Si2GeSn (space group P3m1); PBEsol; electronic density of states near the Fermi level (within about 0.2 eV): 0.230 states/eV per atom
Ag3Cu3Sn2 (space group Pm); AM05; theoretical bandgap energy: 0.00 eV
Pt<sub>3</sub>NbS<sub>4</sub>Se<sub>4</sub> (space group P3m1); PBEsol; electronic density of states near the Fermi level (within about 0.4 eV): 0.588 states/eV per atom
Zn<sub>2</sub>SSe (space group P-4m2); HSE06; theoretical direct gap E<sub>g</sub>,dir: 2.785 eV
CoRuNi2Ge4 (space group Pm), +2.4% uniaxial strain along [010]; SevenNet-0 (machine-learned potential) (remark: doubtful: it relaxed to a cell whose proportions differ from the given one's by over 8%); E<sub>strain</sub>: 0.350 meV per atom; uniaxial stress (tension positive): 0.317 GPa
PbWO<sub>5</sub> (space group I4mm); WC (remark: doubtful: it includes the strain energy of another functional's geometry); formation energy from the elements: -1.37 eV per atom
KNaNiF<sub>4</sub> (space group Fmm2), -0.5% biaxial strain in the (001) plane; PBE; average volume per atom: 14.4 Å^3/atom
Cd<sub>6</sub>SSe<sub>2</sub>Te<sub>3</sub> (space group P3m1); GLLB-SC; direction-averaged hole mass m<sub>h</sub> (harmonic mean): 0.212 m0